Calculated properties

Calculations on a sheet of Cr2AsPS8 with DFT-PBE (remark: doubtful: it includes the strain energy of another functional's geometry) yield a mixing enthalpy ΔH_mix with respect to CrPS4 and CrAsS4 in the same 2D structure of 2.731 meV per atom.